DFT results

With transition-state theory on rev-vdW-DF2//r2SCAN+rVV10, we obtain for the etch step (*O)3Si(CH3) + H2O(g) → (*O)3Si(OH) + CH4(g) (H2O replacing CH3) on amorphous SiO₂ with a surface Si-CH₃ density of 4.1 nm⁻² (at the Si that starts bonded to O at 1.61, O at 1.64, O at 1.66 and C at 1.84 Å, whose 1.84 Å bond breaks, 1.45 nm² cell) (remark: r2SCAN+rVV10 missed its lab check on barriers; may include the release of crowding strain; one patch of a glass that a learned potential made; one site of one small amorphous model) a log10 of the rate of crossing the barrier in s⁻¹ (from the gas at 1 Torr, per free site, 25 °C) of -26.6, a log10 of the rate of crossing the barrier in s⁻¹ (from the gas at 1 Torr, per free site, 250 °C) of -14.4, a log10 of the rate of crossing the barrier in s⁻¹ (from the gas at 1 Torr, per free site, 600 °C) of -7.7, a log10 of the rate constant of crossing the barrier in s⁻¹ (from the adsorbed state, 25 °C) of -22.9, a log10 of the rate constant of crossing the barrier in s⁻¹ (from the adsorbed state, 250 °C) of -8.3 and a log10 of the rate constant of crossing the barrier in s⁻¹ (from the adsorbed state, 600 °C) of -0.6.
Calculations on the reaction SiH3CH3(g) → SiH2CH3* + H* (dissociative adsorption) at the two atoms of one dimer (bare Ge and bare Ge) on adsorbate-free Si(001)-(2×1) surface whose three outermost layers are germanium (2.36 nm² cell) with transition-state theory on rev-vdW-DF2//r2SCAN+rVV10 (remark: r2SCAN+rVV10 missed its lab check on barriers) yield a log10 of the rate of crossing the barrier in s⁻¹ (from the gas at 1 Torr, per free site, 400 °C) of -0.1, a log10 of the rate of crossing the barrier in s⁻¹ (from the gas at 1 Torr, per free site, 600 °C) of 0.6, a log10 of the rate of crossing the barrier in s⁻¹ (from the gas at 1 Torr, per free site, 800 °C) of 1.0, a log10 of the rate of crossing the barrier in s⁻¹ (from the gas at 1 Torr, per free site, 1000 °C) of 1.4, a log10 of the rate constant of crossing the barrier in s⁻¹ (from the adsorbed state, 400 °C) of 7.7 and a log10 of the rate constant of crossing the barrier in s⁻¹ (from the adsorbed state, 600 °C) of 8.8.
Calculations on the reaction O-H* + BCl3 → O-BCl2* + HCl (first ligand exchange) on dimerized silicon (100)-(2×1) whose dimers each carry one hydrogen atom and one OH group, the latter always on the same side of the row (1.18 nm² cell) with transition-state theory on r2SCAN+rVV10 (remark: this method missed its lab check on barriers) yield a log10 of the rate of crossing the barrier in s⁻¹ (from the gas at 1 Torr, per free site, 200 °C) of 1.5, a log10 of the rate of crossing the barrier in s⁻¹ (from the gas at 1 Torr, per free site, 300 °C) of 1.4, a log10 of the rate of crossing the barrier in s⁻¹ (from the gas at 1 Torr, per free site, 400 °C) of 1.4, a log10 of the rate constant of crossing the barrier in s⁻¹ (from the adsorbed state, 100 °C) of 0.8, a log10 of the rate constant of crossing the barrier in s⁻¹ (from the adsorbed state, 200 °C) of 3.5 and a log10 of the rate constant of crossing the barrier in s⁻¹ (from the adsorbed state, 300 °C) of 5.2.